Calculated properties

compound	system	functional	remark	result
SiH3(NMe2) adsorbed on Ge(111), with one H on each top Ge atom	molecularly adsorbed at 0.80 per nm²	r2SCAN+rVV10	-	slab deformation energy 0.00 eV; deformation energy of the adsorbate 0.02 eV; adsorbate-surface interaction energy relative to the deformed fragments -0.31 eV; nonlocal correlation contribution to the adsorption energy (dispersion) -0.23 eV
atomic N adsorbed on GaN(10-10), with one NH2 on each top Ga and one H on each top N	coverage 1.01 per nm²	r2SCAN+rVV10	at best metastable, as a reacted form is lower in r2SCAN+rVV10	slab deformation energy 0.60 eV; adsorbate-surface interaction energy relative to the deformed fragments -1.86 eV; nonlocal correlation contribution to the adsorption energy (dispersion) -0.10 eV; zero-point energy change upon adsorption (ΔZPE) 0.09 eV; highest harmonic wavenumber of the adsorbate 1015 cm-1
WCl₅ adsorbed on silicon (100)-(2×1) with one NH₂ and one H on every dimer, the NH₂ groups lined up on the same side of the row	molecularly adsorbed at 0.85 per nm²	r2SCAN+rVV10	the gap nearly closes, so it's sensitive to the cell and method	slab deformation energy 0.41 eV; deformation energy of the adsorbate 0.54 eV; adsorbate-surface interaction energy relative to the deformed fragments -2.64 eV; nonlocal correlation contribution to the adsorption energy (dispersion) -0.46 eV; zero-point energy change upon adsorption (ΔZPE) 0.02 eV; highest harmonic wavenumber of the adsorbate 385 cm-1